Relaxed structures from a DFT study of these cases:
- C on O's site with added H near the interface of amorphous Al2O3 on β-Ga2O3(-201)
- C on O's site near the interface of amorphous Al2O3 on β-Ga2O3(-201)

They can include metastable forms and reference structures, such as a clean host or a free molecule. Learned potentials proposed many of the starting structures, and made any amorphous part.

A periodic cell (Al48CGa60O161, charge -2), relaxed in r2SCAN:
270
Lattice="10.5862 0 0 0.3246 10.5813 0 0 0 25.3893" pbc="T T T"
Al 0.463 9.935 0.025
Ga 5.978 8.682 0.124
Ga 3.687 6.663 0.212
Ga 9.883 2.259 0.338
Ga 7.835 0.145 0.416
Ga 1.697 4.24 0.438
O 3.388 4.859 0.817
O 5.459 6.941 0.786
O 7.613 9.078 1.034
O 0.992 2.673 1.078
O 0.404 5.518 1.064
O 4.77 9.954 1.103
O 9.601 0.47 1.174
O 3.887 1.912 1.238
O 6.214 4.022 1.159
O 8.396 6.137 1.159
O 6.66 1.437 1.266
O 2.621 7.696 1.281
O 10.501 8.494 1.302
O 1.859 10.431 1.308
O 8.821 3.393 1.403
Ga 6.471 5.887 2.024
Ga 4.353 3.767 2.088
Ga 2.09 1.606 2.226
Ga 1.054 7.191 2.248
Ga 8.706 8.028 2.18
Ga 3.224 9.278 2.173
Ga 5.079 0.798 2.425
Ga 7.283 2.905 2.486
Ga 9.397 4.952 2.478
Ga 10.86 10.118 2.626
O 4.952 5.314 3.125
O 7.137 7.365 3.148
O 2.776 3.218 3.154
O 9.915 6.725 3.248
O 3.33 0.39 3.296
O 5.515 2.534 3.331
O 7.681 4.648 3.353
O 2.097 6.029 3.414
O 4.312 8.184 3.402
O 1.508 8.838 3.401
O 9.274 9.453 3.439
O 0.645 1.084 3.474
O 10.55 3.928 3.546
O 6.478 10.253 3.491
O 8.353 1.763 3.576
Ga 3.803 6.5 3.967
Ga 6.007 8.537 4.018
Ga 10.03 2.271 4.146
Ga 1.68 4.363 4.078
Ga 7.812 0.105 4.152
Ga 9.779 6.905 5.132
Ga 3.215 0.538 5.164
Ga 5.395 2.669 5.201
Ga 7.585 4.788 5.215
Ga 1.408 8.968 5.253
O 4.928 0.966 5.684
O 7.106 3.089 5.71
O 9.304 5.218 5.682
O 0.886 7.284 5.713
O 3.104 9.434 5.718
O 2.085 1.742 5.948
O 4.239 3.865 5.931
O 1.52 4.504 5.931
O 6.427 5.984 5.93
O 3.691 6.617 5.86
O 8.628 8.085 5.916
O 5.888 8.72 5.886
O 7.712 0.278 5.979
O 9.905 2.408 5.98
O 10.817 10.188 5.951
Ga 4.125 8.367 6.944
Ga 0.531 1.155 6.988
Ga 8.133 2.055 7.006
Ga 2.705 3.27 6.996
Ga 10.321 4.17 6.982
Ga 4.878 5.4 6.961
Ga 1.925 6.253 6.968
Ga 7.081 7.511 6.961
Ga 9.261 9.61 6.981
Ga 6.282 10.505 6.97
O 8.747 3.625 7.939
O 2.546 7.807 7.932
O 4.732 9.914 7.939
O 9.354 0.797 7.969
O 6.565 1.474 7.964
O 0.947 2.924 7.991
O 3.133 5.042 7.99
O 0.368 5.697 7.979
O 5.305 7.143 7.972
O 7.494 9.253 7.965
O 1.585 0.066 8.177
O 3.767 2.188 8.181
O 5.931 4.322 8.181
O 8.134 6.439 8.161
O 10.305 8.537 8.19
Ga 3.273 0.513 8.778
Ga 5.434 2.662 8.809
Ga 7.608 4.789 8.803
Ga 9.803 6.873 8.813
Ga 1.409 8.979 8.785
Ga 9.244 0.964 9.837
Ga 7.378 9.393 9.844
Ga 0.835 3.073 9.878
Ga 3.025 5.168 9.889
Ga 5.208 7.282 9.866
O 0.361 1.366 10.362
O 8.094 2.276 10.386
O 2.556 3.466 10.372
O 4.732 5.592 10.405
O 6.915 7.712 10.37
O 9.068 9.868 10.389
O 5.823 0.013 10.476
O 3.123 0.64 10.614
O 10.268 4.317 10.571
O 7.528 5.001 10.627
O 1.865 6.374 10.64
O 4.035 8.47 10.607
O 1.284 9.101 10.624
O 5.344 2.749 10.66
O 9.703 7.048 10.66
Ga 6.627 1.504 11.446
Ga 1.402 0.306 11.63
Ga 8.707 3.732 11.596
Ga 3.565 2.429 11.71
Ga 0.294 5.809 11.705
Ga 7.917 6.713 11.74
Ga 2.495 7.894 11.667
Ga 10.097 8.778 11.69
Ga 4.669 10.043 11.664
Ga 5.742 4.599 11.77
O 1.966 1.859 12.61
O 4.143 4.006 12.625
O 8.51 8.291 12.648
O 10.812 10.282 12.634
O 9.8 2.643 12.745
O 7.037 3.539 12.654
O 6.333 6.182 12.661
O 2.894 9.598 12.677
O 4.566 1.156 12.764
O 1.364 4.718 12.825
O 9.148 5.455 12.758
O 0.691 7.527 12.784
O 5.722 8.977 12.816
C 7.443 0.859 13.022
O 3.503 6.872 12.954
Ga 9.289 0.911 13.278
Ga 0.854 3.066 13.417
Ga 7.39 9.614 13.396
Ga 3.03 5.182 13.507
Ga 5.199 7.359 13.477
Al 7.294 2.603 14.121
Al 2.789 9.683 14.45
Al 4.621 1.202 14.553
Al 9.054 5.353 14.586
Al 0.523 7.564 14.6
O 8.558 3.657 15.018
O 4.435 10.123 14.999
O 10.683 5.904 15.118
O 1.294 0.177 15.18
O 9.155 0.971 15.216
O 6.179 1.756 15.234
O 0.727 2.863 15.234
O 5.331 4.656 15.214
O 2.138 8.174 15.152
O 2.702 4.988 15.268
O 7.948 6.553 15.306
O 5.326 7.394 15.315
O 7.255 9.421 15.297
O 3.454 2.282 15.379
O 9.967 8.685 15.401
Al 6.322 5.937 15.841
Al 1.836 1.66 16.023
Al 3.994 3.898 16.086
Al 7.257 0.556 16.161
Al 9.641 2.62 16.211
Al 5.562 8.998 16.184
Al 10.464 10.293 16.185
Al 1.278 5.102 16.442
Al 8.41 8.201 16.368
Al 2.319 8.249 16.949
O 5.654 0.02 17.161
O 0.132 1.323 17.159
O 7.996 2.109 17.199
O 10.428 4.114 17.192
O 8.745 10.137 17.243
O 6.895 5.154 17.341
O 1.453 6.743 17.345
O 3.918 8.981 17.293
O 6.743 8.019 17.361
O 2.609 4.173 17.468
O 1.013 9.379 17.478
O 2.606 0.973 17.567
O 5.054 3.439 17.709
O 9.269 7.133 17.689
Al 4.078 0.075 17.943
Al 6.919 3.353 18.049
Al 1.086 0.352 18.284
Al 8.12 5.913 18.318
Al 0.271 7.402 18.648
Al 3.793 4.095 18.727
Al 7.812 0.595 18.769
Al 10.162 4.09 18.919
O 8.414 4.25 19.001
Al 6.636 8.288 19.102
O 6.599 1.906 19.217
O 10.691 5.728 19.554
O 4.331 0.432 19.696
O 4.178 5.543 19.675
O 7.451 6.791 19.712
O 2.107 7.885 19.651
O 4.932 8.336 19.734
O 7.546 9.653 19.699
O 9.136 0.682 19.897
O 0.424 2.875 19.887
O 10.285 8.56 19.918
O 1.155 0.145 19.965
O 3.468 2.942 20.038
Al 3.619 7.163 20.104
Al 5.185 2.056 20.286
Al 1.911 3.069 20.82
Al 1.219 9.071 20.842
Al 9.039 9.608 20.831
Al 4.395 9.697 20.809
Al 10.521 1.262 20.89
O 5.8 3.709 21.008
Al 5.026 5.289 21.346
Al 0.318 5.819 21.289
Al 7.978 6.483 21.37
O 1.652 4.657 21.682
O 9.234 5.234 21.844
O 4.086 6.856 21.806
O 2.899 9.416 21.788
O 8.628 8.022 21.911
O 10.587 10.226 21.922
O 5.373 1.469 21.999
O 1.563 1.817 21.959
O 0.889 7.318 22.007
O 6.409 6.229 22.086
O 5.523 9.312 22.109
O 9.486 2.2 22.246
O 8.132 10.534 22.333
Al 6.148 0.066 22.747
Al 5.6 3.133 22.773
O 4.291 4.422 22.801
Al 5.482 7.63 22.825
Al 8.886 3.732 22.892
Al 9.26 0.631 23.203
Al 2.642 4.758 23.171
O 7.193 3.698 23.506
Al 3.102 9.399 23.564
Al 1.739 1.711 23.676
Al 0.969 7.364 23.735
Al 8.62 8.293 23.653
O 6.915 7.959 23.996
O 3.054 0.522 24.112
O 2.063 3.398 24.153
O 2.179 6.124 24.223
O 9.856 7.04 24.24
O 4.263 8.142 24.2
O 1.524 8.942 24.27
O 0.24 1.019 24.359
O 5.271 2.415 24.424
O 9.757 4.139 24.406
O 9.413 9.72 24.405
O 6.202 10.495 24.509
O 8.261 1.667 24.683
Al 4.491 0.964 25.151
Al 6.824 2.876 25.154
Al 9.584 5.652 25.292

A periodic cell (Al48CGa60O161, charge +3, net moment 1 μB), relaxed in r2SCAN:
270
Lattice="10.5862 0 0 0.3246 10.5813 0 0 0 25.3893" pbc="T T T"
Al 0.525 9.889 0.007
Ga 6.019 8.621 0.132
Ga 3.738 6.607 0.235
Ga 9.945 2.203 0.293
Ga 7.869 0.099 0.389
Ga 1.763 4.192 0.371
O 3.433 4.814 0.813
O 5.494 6.896 0.802
O 1.04 2.632 1.017
O 0.477 5.457 1.048
O 7.672 9.02 1.003
O 9.644 0.432 1.128
O 8.445 6.053 1.122
O 4.827 9.921 1.083
O 3.925 1.872 1.232
O 8.707 3.314 1.228
O 6.209 3.997 1.199
O 6.715 1.382 1.267
O 2.649 7.66 1.254
O 10.522 8.463 1.291
O 1.899 10.399 1.282
Ga 6.465 5.826 2.037
Ga 4.369 3.72 2.074
Ga 3.241 9.247 2.146
Ga 2.114 1.568 2.194
Ga 1.067 7.153 2.2
Ga 8.729 7.995 2.183
Ga 5.094 0.744 2.423
Ga 7.277 2.844 2.502
Ga 9.366 4.93 2.453
Ga 10.866 10.083 2.598
O 2.78 3.175 3.146
O 7.156 7.315 3.139
O 4.948 5.266 3.156
O 9.905 6.69 3.224
O 3.345 0.352 3.283
O 5.519 2.475 3.329
O 7.688 4.577 3.344
O 0.653 1.048 3.446
O 2.07 6.015 3.393
O 4.31 8.166 3.389
O 1.516 8.808 3.374
O 9.284 9.432 3.449
O 10.508 3.877 3.477
O 6.478 10.22 3.52
O 8.346 1.736 3.598
Ga 3.779 6.481 3.908
Ga 1.642 4.337 3.987
Ga 6.01 8.49 3.992
Ga 10.037 2.223 4.127
Ga 7.811 0.076 4.166
Ga 3.173 0.528 5.128
Ga 9.726 6.894 5.083
Ga 5.344 2.648 5.158
Ga 7.53 4.76 5.188
Ga 1.359 8.962 5.202
O 9.231 5.221 5.692
O 0.806 7.303 5.724
O 4.857 0.985 5.765
O 7.017 3.089 5.791
O 3.613 6.634 5.817
O 3.028 9.455 5.751
O 2.001 1.724 5.885
O 1.439 4.504 5.858
O 6.379 6.003 5.851
O 8.58 8.078 5.898
O 5.836 8.724 5.877
O 10.761 10.174 5.942
O 7.621 0.307 6.028
O 9.832 2.392 5.963
O 4.21 3.827 5.965
Ga 4.801 5.465 6.83
Ga 0.488 1.131 6.937
Ga 2.569 3.278 6.871
Ga 10.242 4.159 6.93
Ga 1.857 6.254 6.902
Ga 7.034 7.487 6.899
Ga 4.051 8.379 6.922
Ga 6.207 10.437 6.934
Ga 8.104 2.039 6.988
Ga 9.223 9.578 6.95
O 0.84 2.911 7.932
O 3.055 5.043 7.924
O 5.238 7.157 7.921
O 7.448 9.222 7.949
O 9.295 0.766 7.964
O 8.686 3.583 7.986
O 0.33 5.653 7.981
O 2.499 7.778 7.962
O 4.688 9.906 7.982
O 5.856 4.494 8.134
O 1.51 0.084 8.234
O 6.438 1.535 8.225
O 3.531 2.214 8.155
O 8.06 6.449 8.195
O 10.241 8.54 8.223
Ga 5.134 2.909 8.501
Ga 3.212 0.508 8.782
Ga 7.558 4.787 8.781
Ga 9.769 6.846 8.768
Ga 1.36 8.969 8.772
Ga 9.346 0.811 9.8
Ga 0.691 3.11 9.768
Ga 2.847 5.246 9.763
Ga 5.069 7.202 9.77
Ga 7.404 9.142 9.789
Ga 6.47 1.449 10.221
O 2.376 3.559 10.341
O 0.371 1.399 10.401
O 4.547 5.567 10.419
O 6.762 7.563 10.401
O 8.992 9.803 10.402
O 8.162 2.044 10.529
O 5.196 2.806 10.462
O 10.104 4.3 10.536
O 6.203 10.35 10.527
O 1.705 6.409 10.625
O 9.561 7.022 10.642
O 3.924 8.406 10.586
O 3.302 0.694 10.692
O 7.363 4.814 10.672
O 1.181 9.187 10.654
Ga 3.397 2.491 11.498
Ga 8.654 3.674 11.617
Ga 10.726 5.805 11.623
Ga 2.337 7.926 11.636
Ga 4.666 9.834 11.559
Ga 1.228 0.325 11.732
Ga 5.606 4.497 11.666
Ga 7.786 6.594 11.687
Ga 9.994 8.801 11.688
O 1.993 1.842 12.642
O 4.05 3.903 12.631
O 8.397 8.227 12.593
O 2.818 9.666 12.646
O 10.428 10.449 12.628
O 6.965 3.132 12.654
O 8.993 5.454 12.749
O 6.201 6.01 12.719
O 9.682 2.663 12.811
O 1.152 4.688 12.764
O 0.581 7.636 12.763
O 5.794 1.25 12.86
C 6.879 1.842 12.917
O 3.316 6.859 12.909
O 5.64 8.857 12.891
Ga 8.821 1.105 13.267
Ga 2.818 5.149 13.285
Ga 0.772 3.003 13.402
Ga 4.999 7.216 13.453
Ga 7.261 8.767 13.851
Al 2.774 9.877 14.403
Al 8.926 5.612 14.562
Al 0.448 7.775 14.555
O 4.387 10.303 14.949
O 1.274 0.404 15.095
O 9.018 1.062 15.142
O 2.595 5.171 15.119
O 10.567 6.136 15.087
O 7.821 7.037 15.103
O 2.049 8.395 15.117
O 0.709 3.072 15.229
O 8.481 4.071 15.295
O 5.195 7.59 15.296
O 9.888 8.912 15.36
O 7.133 9.741 15.371
O 6.29 2.071 15.474
Al 4.738 1.255 15.57
O 3.448 2.453 15.574
O 5.46 4.83 15.6
Al 3.821 4.193 15.918
Al 10.608 10.505 15.978
Al 1.745 1.828 16.131
Al 6.338 6.447 16.075
Al 7.508 0.922 16.157
Al 9.658 2.96 16.241
Al 5.35 9.207 16.228
Al 6.832 3.714 16.305
Al 1.178 5.362 16.307
Al 8.472 8.508 16.552
Al 2.189 8.437 16.921
O 10.613 1.506 17.021
O 5.167 0.328 17.089
O 8.046 2.503 17.211
O 10.57 4.316 17.241
O 7.242 5.409 17.174
O 1.426 6.88 17.282
O 6.655 8.123 17.347
O 3.785 9.072 17.322
O 8.587 10.286 17.294
O 0.893 9.585 17.41
O 3.019 4.384 17.464
O 2.363 1.108 17.678
O 9.319 7.312 17.718
O 5.707 3.487 17.947
Al 3.725 0.116 18.136
Al 0.673 0.522 18.439
Al 8.376 5.933 18.361
Al 4.208 4.097 18.687
Al 0.385 7.412 18.726
Al 8.045 0.342 18.96
Al 7.163 3.235 19.01
Al 10.392 4.108 18.972
O 8.624 4.286 19.135
Al 6.699 8.199 19.177
O 9.64 0.8 19.488
O 6.856 1.544 19.455
O 4.436 5.556 19.63
O 0.184 5.766 19.574
O 2.183 7.8 19.642
O 7.563 6.717 19.731
O 4.997 8.296 19.737
O 4.364 0.368 19.785
O 0.691 2.853 19.797
O 7.799 9.448 19.78
O 1.381 0.044 19.965
O 3.72 2.912 19.951
O 10.396 8.537 19.974
Al 3.706 7.084 20.124
Al 5.277 1.896 20.316
O 6.159 3.677 20.616
Al 2.155 3.035 20.765
Al 0.165 1.204 20.946
Al 1.373 9.025 20.864
Al 4.466 9.604 20.877
Al 9.166 9.313 21.062
Al 5.253 5.209 21.243
Al 0.476 5.771 21.323
Al 8.114 6.355 21.408
O 1.856 4.633 21.602
O 9.398 5.137 21.838
O 4.213 6.735 21.813
O 2.998 9.316 21.839
O 1.723 1.798 21.92
O 10.667 10.187 21.873
O 5.536 1.472 22.03
O 1 7.281 22.023
O 8.75 7.864 22.034
O 6.54 6.133 22.091
O 5.672 9.24 22.092
O 9.599 2.126 22.154
O 8.246 10.482 22.238
O 4.471 4.218 22.561
Al 6.278 -0.001 22.755
Al 5.582 7.549 22.85
Al 5.758 3.03 22.909
Al 9.035 3.643 22.884
Al 2.858 4.719 23.1
Al 9.338 0.583 23.2
O 7.336 3.662 23.488
Al 3.19 9.356 23.625
Al 1.861 1.68 23.666
Al 1.092 7.295 23.758
Al 8.711 8.139 23.8
O 6.988 7.861 24.025
O 3.176 0.492 24.095
O 2.237 3.372 24.091
O 2.348 6.066 24.168
O 4.369 8.109 24.198
O 0.335 0.969 24.296
O 9.984 6.927 24.266
O 1.604 8.889 24.279
O 9.908 4.029 24.39
O 9.495 9.643 24.359
O 5.429 2.391 24.507
O 6.316 10.447 24.5
O 8.34 1.574 24.597
Al 4.603 0.927 25.175
Al 7.012 2.87 25.254
Al 9.667 5.537 25.295

A periodic cell (Al48CGa60O161, charge +6), relaxed in r2SCAN:
270
Lattice="10.5862 0 0 0.3246 10.5813 0 0 0 25.3893" pbc="T T T"
Al 0.517 9.921 0.012
Ga 3.736 6.628 0.234
Ga 6.016 8.653 0.162
Ga 9.947 2.237 0.318
Ga 7.879 0.122 0.401
Ga 1.757 4.214 0.392
O 3.433 4.832 0.816
O 5.492 6.921 0.814
O 1.051 2.651 1.046
O 7.669 9.053 1.036
O 9.644 0.456 1.149
O 0.464 5.478 1.073
O 8.432 6.082 1.15
O 4.823 9.938 1.101
O 3.939 1.892 1.233
O 6.241 3.998 1.174
O 6.72 1.411 1.257
O 2.651 7.673 1.268
O 10.517 8.482 1.308
O 1.899 10.417 1.294
O 8.818 3.35 1.351
Ga 6.497 5.844 2.015
Ga 4.385 3.734 2.063
Ga 3.244 9.263 2.141
Ga 2.125 1.583 2.204
Ga 1.068 7.163 2.2
Ga 8.736 8.006 2.191
Ga 5.112 0.766 2.406
Ga 7.309 2.863 2.478
Ga 9.397 4.923 2.463
Ga 10.873 10.097 2.606
O 4.976 5.274 3.142
O 2.811 3.182 3.165
O 9.915 6.697 3.243
O 7.169 7.328 3.158
O 3.364 0.371 3.289
O 5.549 2.488 3.331
O 7.7 4.589 3.359
O 2.079 6.034 3.411
O 4.31 8.193 3.411
O 1.524 8.822 3.383
O 0.667 1.053 3.475
O 9.299 9.44 3.488
O 6.478 10.254 3.55
O 8.338 1.762 3.644
O 10.525 3.91 3.555
Ga 3.801 6.49 3.869
Ga 1.671 4.347 3.982
Ga 6.021 8.511 3.963
Ga 10.046 2.237 4.118
Ga 7.822 0.091 4.167
Ga 3.208 0.522 5.119
Ga 5.395 2.626 5.149
Ga 9.748 6.891 5.087
Ga 7.564 4.745 5.183
Ga 1.38 8.963 5.197
O 9.244 5.231 5.748
O 4.881 0.986 5.814
O 3.65 6.619 5.806
O 0.818 7.314 5.757
O 3.042 9.467 5.783
O 2.046 1.71 5.905
O 7.038 3.092 5.855
O 1.48 4.5 5.869
O 6.418 5.977 5.873
O 8.61 8.064 5.948
O 5.867 8.714 5.876
O 9.862 2.385 5.982
O 4.269 3.79 5.999
O 10.793 10.162 5.992
O 7.638 0.306 6.06
Ga 4.837 5.445 6.81
Ga 0.527 1.129 6.926
Ga 2.614 3.265 6.858
Ga 10.284 4.148 6.924
Ga 1.898 6.232 6.868
Ga 7.06 7.465 6.897
Ga 4.086 8.352 6.88
Ga 6.234 10.385 6.905
Ga 8.152 2.035 6.993
Ga 9.24 9.577 6.964
O 0.886 2.898 7.931
O 3.094 5.024 7.911
O 5.281 7.153 7.896
O 9.31 0.77 7.999
O 8.739 3.551 8.047
O 0.377 5.633 7.995
O 2.554 7.747 7.954
O 7.463 9.236 7.995
O 4.742 9.877 8.012
O 3.556 2.211 8.189
O 5.863 4.5 8.182
O 8.066 6.435 8.233
O 1.534 0.091 8.26
O 10.249 8.541 8.25
O 6.494 1.569 8.354
Ga 5.164 2.897 8.486
Ga 3.255 0.491 8.742
Ga 9.793 6.828 8.716
Ga 1.398 8.945 8.687
Ga 7.58 4.759 8.761
Ga 0.776 3.09 9.749
Ga 2.884 5.221 9.728
Ga 5.128 7.235 9.719
Ga 9.37 0.817 9.816
Ga 7.42 9.197 9.832
Ga 6.505 1.524 10.3
O 0.385 1.412 10.432
O 2.436 3.549 10.372
O 4.565 5.624 10.378
O 6.803 7.59 10.414
O 9.032 9.813 10.449
O 5.199 2.835 10.519
O 10.188 4.266 10.549
O 1.762 6.382 10.604
O 9.597 6.978 10.611
O 4.006 8.414 10.574
O 1.264 9.128 10.574
O 3.302 0.669 10.68
O 8.206 1.978 10.748
O 7.375 4.725 10.7
O 6.288 10.425 10.712
Ga 1.45 0.288 11.538
Ga 3.475 2.503 11.567
Ga 8.743 3.665 11.575
Ga 5.568 4.589 11.593
Ga 0.206 5.802 11.591
Ga 2.413 7.892 11.569
Ga 10.084 8.707 11.581
Ga 4.709 9.81 11.597
Ga 7.827 6.583 11.668
O 10.726 10.283 12.547
O 2.02 1.837 12.623
O 4.062 4.017 12.629
O 8.503 8.182 12.591
O 2.889 9.629 12.59
O 8.986 5.383 12.724
O 6.232 6.013 12.697
O 0.618 7.565 12.721
O 1.185 4.725 12.777
O 9.68 2.674 12.874
O 6.696 2.885 12.887
O 3.353 6.9 12.915
O 5.737 8.852 12.908
O 4.91 1.519 13.184
Ga 9.453 0.962 13.314
Ga 2.833 5.216 13.33
Ga 0.849 3.047 13.366
Ga 5.042 7.235 13.444
C 5.978 2.137 13.553
Ga 7.373 8.662 13.877
Al 2.626 9.799 14.333
Al 8.903 5.6 14.533
Al 0.402 7.736 14.516
O 6.209 1.896 14.877
O 4.233 10.135 14.901
O 1.142 0.359 15.03
O 8.908 0.85 14.993
O 10.539 6.11 15.066
O 7.784 7.023 15.053
O 1.979 8.342 15.108
Al 4.534 1.146 15.223
O 0.635 3.021 15.176
O 2.585 5.151 15.157
O 5.165 7.533 15.296
O 7.034 9.734 15.3
O 8.457 4.123 15.351
O 9.83 8.841 15.352
O 3.371 2.431 15.491
O 5.495 4.749 15.708
Al 3.806 4.147 15.946
Al 7.395 0.783 16.03
Al 10.508 10.423 16.046
Al 1.657 1.786 16.075
Al 6.335 6.477 16.116
Al 5.311 9.185 16.15
Al 9.613 2.967 16.22
Al 1.136 5.391 16.304
Al 6.922 3.883 16.551
Al 8.49 8.458 16.63
O 5.159 0.461 16.851
O 7.877 2.342 16.897
Al 2.191 8.429 16.92
O 10.517 1.474 16.965
O 10.572 4.282 17.226
O 7.309 5.528 17.225
O 8.6 10.26 17.233
O 1.432 6.868 17.294
O 6.661 8.133 17.328
O 3.802 9.1 17.289
O 0.877 9.568 17.411
O 3.081 4.312 17.505
O 2.307 1.099 17.608
O 9.353 7.315 17.745
Al 3.739 0.175 18.004
O 5.843 3.604 18.122
Al 0.646 0.532 18.439
Al 8.463 5.944 18.454
Al 4.244 4.104 18.746
Al 0.412 7.434 18.761
Al 8.023 0.376 18.923
Al 10.412 4.075 18.967
O 8.62 4.197 19.08
Al 6.682 8.182 19.192
O 9.617 0.843 19.447
Al 7.103 3.335 19.39
O 6.843 1.59 19.494
O 10.674 5.765 19.562
O 2.148 7.796 19.634
O 4.364 0.301 19.667
O 4.41 5.54 19.712
O 4.976 8.253 19.723
O 7.777 9.472 19.735
O 0.728 2.836 19.77
O 7.573 6.71 19.772
O 1.351 0.061 19.958
O 3.755 2.872 19.965
O 10.37 8.561 19.979
Al 3.664 7.078 20.154
Al 5.202 1.765 20.306
Al 2.168 3.038 20.781
Al 4.438 9.578 20.839
Al 0.153 1.224 20.95
O 6.176 3.729 20.864
Al 1.339 9.052 20.881
Al 9.134 9.345 21.069
Al 0.425 5.775 21.331
Al 5.189 5.284 21.357
Al 8.08 6.397 21.482
O 1.819 4.643 21.587
O 9.348 5.151 21.845
O 4.166 6.786 21.848
O 2.974 9.331 21.82
O 1.71 1.806 21.923
O 10.638 10.217 21.867
O 5.465 1.439 22.009
O 0.966 7.286 22.018
O 9.578 2.159 22.143
O 6.5 6.196 22.147
O 8.728 7.909 22.057
O 5.649 9.254 22.064
O 8.217 10.524 22.232
O 4.4 4.244 22.595
Al 6.247 0.001 22.764
Al 5.732 3.053 22.823
Al 9.004 3.657 22.916
Al 5.552 7.605 22.889
Al 2.792 4.732 23.122
Al 9.312 0.62 23.207
O 7.298 3.669 23.487
Al 3.159 9.373 23.619
Al 1.834 1.698 23.675
Al 1.061 7.313 23.761
Al 8.692 8.177 23.829
O 6.969 7.917 24.044
O 3.139 0.503 24.098
O 2.176 3.39 24.103
O 2.307 6.085 24.185
O 4.339 8.139 24.214
O 0.308 0.997 24.304
O 9.955 6.953 24.281
O 1.571 8.912 24.27
O 5.373 2.396 24.439
O 9.873 4.055 24.414
O 9.467 9.686 24.374
O 6.288 10.467 24.506
O 8.33 1.625 24.623
Al 4.569 0.947 25.152
Al 6.926 2.86 25.193
Al 9.648 5.564 25.316
